Compound & Symmetry & Case & Method & Minimum optical phonon frequency ω_min at the Γ point (imaginary modes negative) [1/cm] \\
\hline
Hf4Al2CO & P-3m1 & - & MACE-MPA-0 (machine-learned potential) & 53.07 \\
Sn2S3Se & Cm & +0.75% biaxial strain in the (100) plane & PBE+D3(BJ) & 65.18 \\